Q: What does RPBE give for an isolated Al adatom at the A step of stepped Ag(111) (square microfacet) (remark: the same calculation in r2SCAN+rVV10 missed its lab check on metal adatoms; the adatom is metastable, as it's lower once it enters or rearranges the surface)?
A: The E$_{ads}$(step foot) relative to the gas-phase atom (negative = exothermic) is -2.893 eV.

Q: What does RPBE give for a single W adatom at a close-packed step of Al(100) (remark: the same calculation in r2SCAN+rVV10 missed its lab check on metal adatoms; a lower site may have been missed; the adatom is metastable, as it's lower once it enters or rearranges the surface)?
A: The E$_{ads}$(step foot) relative to the gas-phase atom (negative = exothermic) is -4.997 eV.

Q: What does DFT-PBEsol give for an isolated Hf adatom at the A step of stepped Re(0001) (square microfacet) (remark: the same calculation in r2SCAN+rVV10 missed its lab check on metal adatoms)?
A: The E$_{ads}$(step foot) relative to the gas-phase atom (negative = exothermic) is -8.191 eV.

Task: estimate the RPBE result for an individual Al adatom at the Rh(111) B-step with triangular microfacets (remark: the same calculation in r2SCAN+rVV10 missed its lab check on metal adatoms).
Answer: E$_{ads}$(step foot) relative to the gas-phase atom (negative = exothermic) -4.753 eV

Q: What does RPBE give for a single Rh adatom at a close-packed step of Pt(100) (remark: the same calculation in r2SCAN+rVV10 missed its lab check on metal adatoms; functionals disagree on its spin)?
A: The E$_{ads}$(step foot) relative to the gas-phase atom (negative = exothermic) is -4.398 eV.

Q: What does DFT-PBEsol give for an individual Zn adatom at the Ru(0001) B-step with triangular microfacets (remark: the same calculation in r2SCAN+rVV10 missed its lab check on metal adatoms)?
A: The E$_{ads}$(step foot) relative to the gas-phase atom (negative = exothermic) is -2.496 eV.

Q: What does DFT-PBEsol give for an individual Ni adatom at the Zn(0001) B-step with triangular microfacets (remark: the same calculation in r2SCAN+rVV10 missed its lab check on metal adatoms; the adatom is metastable, as it's lower once it enters or rearranges the surface)?
A: The E$_{ads}$(step foot) relative to the gas-phase atom (negative = exothermic) is -4.775 eV.

Q: What does RPBE give for an individual Ag adatom at the Pd(111) B-step with triangular microfacets (remark: the same calculation in r2SCAN+rVV10 missed its lab check on metal adatoms; the slab's magnetism may be an artefact)?
A: The E$_{ads}$(step foot) relative to the gas-phase atom (negative = exothermic) is -2.267 eV.

Q: What does r2SCAN+rVV10 give for an individual Mo adatom at the Ti(0001) B-step with triangular microfacets (remark: this method missed its lab check on metal adatoms; the adatom is metastable, as it's lower once it enters or rearranges the surface)?
A: The E$_{ads}$(step foot) relative to the gas-phase atom (negative = exothermic) is -5.289 eV.

Task: estimate the RPBE result for a single Zr adatom at a close-packed step of fcc Co(100) (remark: the same calculation in r2SCAN+rVV10 missed its lab check on metal adatoms).
Answer: E$_{ads}$(step foot) relative to the gas-phase atom (negative = exothermic) -6.285 eV

Task: estimate the RPBE result for a single Ir adatom at a close-packed step of Nb(110) (remark: the same calculation in r2SCAN+rVV10 missed its lab check on metal adatoms; the adatom is metastable, as it's lower once it enters or rearranges the surface; the slab's magnetism may be an artefact).
Answer: E$_{ads}$(step foot) relative to the gas-phase atom (negative = exothermic) -7.490 eV

Q: What does r2SCAN+rVV10 give for a single Zr adatom at a close-packed step of Au(100) (remark: this method missed its lab check on metal adatoms; the adatom is metastable, as it's lower once it enters or rearranges the surface)?
A: The E$_{ads}$(step foot) relative to the gas-phase atom (negative = exothermic) is -5.967 eV.